{"compound": "fcc Al Σ5(210)[001] STGB (Pb on a host site at the boundary)", "system": "one Pb atom per 0.18 nm² of boundary, pulled along its normal at 0 K with the lateral lattice held, 32-site bicrystal 4.0 Å across at its narrowest with boundaries 15 Å apart", "method": "r2SCAN meta-GGA", "remark": "not checked against measurements; usually a few % past an instability", "ideal tensile strength (the highest normal stress) [GPa]": 5.2}
{"compound": "Ge", "space_group": "Fd-3m", "system": "ordered alloy with Si on 1 of 8 Ge sites, neutral Ge7Si cell of symmetry P-43m, in tension along [111], other stresses relaxed", "method": "DFT (PBEsol)", "remark": "not checked against measurements; earlier instabilities weren't tested", "ideal tensile strength (first peak of the true stress) [GPa]": 14.4, "engineering tensile strain at the peak stress [%]": 17.5, "change in the ideal tensile strength from the pure host's [%]": 5.9}
{"compound": "fcc Cu Σ5(310)[001] STGB (Pb on a host site at the boundary)", "system": "one Pb atom per 0.20 nm² of boundary, pulled along its normal at 0 K with the lateral lattice held, 40-site bicrystal 3.6 Å across at its narrowest with boundaries 12 Å apart", "method": "RPBE", "remark": "not checked against measurements; usually a few % past an instability", "ideal tensile strength (the highest normal stress) [GPa]": 9.0}
{"compound": "GaN (gallium mononitride)", "space_group": "P6₃mc", "system": "periodically ordered alloy containing 1 Al_Ga per 4 Ga lattice sites, wurtzite structure, neutral Ga3AlN4 cell of symmetry P3m1, Al fills whole (0001) planes, in tension along [0001], other stresses relaxed", "method": "HSE06 on r²SCAN geometries", "remark": "not checked against measurements; earlier instabilities weren't tested", "ideal tensile strength (estimated at r2SCAN's peak strain) [GPa]": 36.7}
{"compound": "AlN (aluminium nitride)", "space_group": "P6₃mc", "system": "periodically ordered alloy containing 1 B_Al per 8 Al lattice sites, wurtzite structure, neutral Al7BN8 cell of symmetry P3m1, in tension along [0001], other stresses relaxed", "method": "DFT (PBEsol)", "remark": "not checked against measurements; earlier instabilities weren't tested; the crystal gives way abruptly", "ideal tensile strength (first peak of the true stress) [GPa]": 29.7, "engineering tensile strain at the peak stress [%]": 10}
{"compound": "InP", "space_group": "F-43m", "system": "under a constant hydrostatic pressure of 4 GPa, in tension along [100], other stresses relaxed, stress and strain counted from the hydrostatic state", "method": "RPBE", "remark": "not checked against measurements; in r2SCAN an instability sets in before the peak", "ideal tensile strength (first peak of the true stress) [GPa]": 18.7, "engineering tensile strain at the peak stress [%]": 32.5}
{"compound": "Rh (elemental rhodium)", "space_group": "Fm3̄m", "system": "under a constant hydrostatic pressure of 8 GPa, in tension along [111], other stresses relaxed, stress and strain counted from the hydrostatic state", "method": "RPBE", "remark": "not checked against measurements; in r2SCAN an instability sets in before the peak", "ideal tensile strength (first peak of the true stress) [GPa]": 41.6, "engineering tensile strain at the peak stress [%]": 22.5}
{"compound": "W (wolfram)", "space_group": "Im3̄m", "system": "in tension along [100], other stresses relaxed", "method": "RPBE", "remark": "the same calculation in r2SCAN missed its lab check", "ideal tensile strength (first peak of the true stress) [GPa]": 27.6}
{"compound": "Ta (elemental tantalum)", "space_group": "Im3̄m", "system": "under a constant hydrostatic tension of 2 GPa, in tension along [111], other stresses relaxed, stress and strain counted from the hydrostatic state", "method": "DFT (PBEsol)", "remark": "not checked against measurements; in r2SCAN an instability sets in before the peak", "ideal tensile strength (first peak of the true stress) [GPa]": 29.0, "engineering tensile strain at the peak stress [%]": 35}
{"compound": "NbN (niobium(III) nitride)", "space_group": "Fm3̄m", "system": "in tension along [110], other stresses relaxed", "method": "r2SCAN meta-GGA", "remark": "this method missed its lab check; in r2SCAN the structure is unstable, or nearly so, even before it's strained; earlier instabilities weren't tested", "ideal tensile strength (first peak of the true stress) [GPa]": 12.3, "ratio of the ideal strength to the Young's modulus": 0.055}
{"compound": "NiAl (nickel monoaluminide)", "space_group": "Pm3̄m", "system": "in tension along [100], other stresses relaxed", "method": "DFT (PBEsol)", "remark": "the same calculation in r2SCAN missed its lab check; in r2SCAN an instability sets in before the peak", "ideal tensile strength (first peak of the true stress) [GPa]": 42.5}
{"compound": "GaAs (gallium monoarsenide)", "space_group": "F4̄3m", "system": "in tension along [211], other stresses relaxed", "method": "RPBE", "remark": "the same calculation in r2SCAN missed its lab check", "ideal tensile strength (first peak of the true stress) [GPa]": 9.91}
{"compound": "NiSi (nickel monosilicide)", "space_group": "Pnma", "system": "MnP-type structure, axes b < a < c, in tension along [110], other stresses relaxed", "method": "RPBE", "remark": "the same calculation in r2SCAN missed its lab check; not well converged with the k-mesh, so an early peak may not be real", "ideal tensile strength (first peak of the true stress) [GPa]": 17.3}
{"compound": "TaAl₃ (tantalum trialuminide)", "space_group": "I4/mmm", "system": "D022 structure, in tension along [110], other stresses relaxed", "method": "r2SCAN meta-GGA", "remark": "this method missed its lab check", "ideal tensile strength (first peak of the true stress) [GPa]": 25.6, "ratio of the ideal strength to the Young's modulus": 0.080}
{"compound": "Σ3 (111)[1-10] symmetric tilt grain boundary in bcc Mo", "system": "pulled along its normal at 0 K with the lateral lattice held, 30-site bicrystal 4.5 Å across at its narrowest with boundaries 14 Å apart, 520 eV cutoff", "method": "RPBE", "remark": "not checked against measurements; usually a few % past an instability", "ideal tensile strength (the highest normal stress) [GPa]": 33.9}
{"compound": "RuAl (ruthenium monoaluminide)", "space_group": "Pm3̄m", "system": "under a constant hydrostatic pressure of 4 GPa, in tension along [100], other stresses relaxed, stress and strain counted from the hydrostatic state", "method": "RPBE", "remark": "not checked against measurements", "ideal tensile strength (first peak of the true stress) [GPa]": 22.7, "engineering tensile strain at the peak stress [%]": 15}
{"compound": "CeO₂ (ceric oxide)", "space_group": "Fm3̄m", "system": "fluorite-type structure, in tension along [111], other stresses relaxed", "method": "r2SCAN meta-GGA", "remark": "this method missed its lab check", "ideal tensile strength (first peak of the true stress) [GPa]": 11.5, "ratio of the ideal strength to the Young's modulus": 0.076}
{"compound": "Ir (iridium)", "space_group": "Fm3̄m", "system": "under a constant hydrostatic tension of 2 GPa, in tension along [111], other stresses relaxed, stress and strain counted from the hydrostatic state", "method": "DFT (PBEsol)", "remark": "not checked against measurements; in r2SCAN an instability sets in before the peak", "ideal tensile strength (first peak of the true stress) [GPa]": 50.4, "engineering tensile strain at the peak stress [%]": 17.5}
{"compound": "CoSi₂ (cobalt disilicide)", "space_group": "Fm3̄m", "system": "fluorite-type structure, in tension along [210], other stresses relaxed", "method": "r2SCAN meta-GGA", "remark": "this method missed its lab check; in r2SCAN an instability sets in before the peak", "ideal tensile strength (first peak of the true stress) [GPa]": 33.2, "ratio of the ideal strength to the Young's modulus": 0.181}
{"compound": "LiTaO₃ (lithium metatantalate)", "space_group": "R3c", "system": "LiNbO3-type structure, in tension along [10-1-1], other stresses relaxed", "method": "r2SCAN meta-GGA", "remark": "this method missed its lab check", "ideal tensile strength (first peak of the true stress) [GPa]": 10.6, "ratio of the ideal strength to the Young's modulus": 0.042}
{"compound": "C (carbon)", "space_group": "Fd3̄m", "system": "under a constant hydrostatic pressure of 8 GPa, in tension along [111], other stresses relaxed, stress and strain counted from the hydrostatic state", "method": "HSE06 on r²SCAN geometries", "remark": "not checked against measurements", "ideal tensile strength (estimated at r2SCAN's peak strain) [GPa]": 107.2}
{"compound": "Si (elemental silicon)", "space_group": "Fd3̄m", "system": "periodically ordered alloy containing 1 Pb_Si per 16 Si lattice sites, neutral Si15Pb cell of symmetry F-43m, in tension along [111], other stresses relaxed", "method": "r2SCAN meta-GGA", "remark": "not checked against measurements; earlier instabilities weren't tested", "ideal tensile strength (first peak of the true stress) [GPa]": 17.9, "engineering tensile strain at the peak stress [%]": 16.5, "change in the ideal tensile strength from the pure host's [%]": -16.2}
{"compound": "Ti (titanium)", "space_group": "P6₃/mmc", "system": "in tension along [0001], other stresses relaxed", "method": "DFT (PBEsol)", "remark": "the same calculation in r2SCAN missed its lab check; in r2SCAN the structure is unstable, or nearly so, even before it's strained; another distortion may set in much earlier; sensitive to the electronic smearing; earlier instabilities weren't tested", "ideal tensile strength (first peak of the true stress) [GPa]": 25.8}
{"compound": "AlAs (aluminium arsenide)", "space_group": "F4̄3m", "system": "in tension along [100], other stresses relaxed", "method": "HSE06 on r²SCAN geometries", "remark": "the same calculation in r2SCAN missed its lab check", "ideal tensile strength (estimated at r2SCAN's peak strain) [GPa]": 26.3}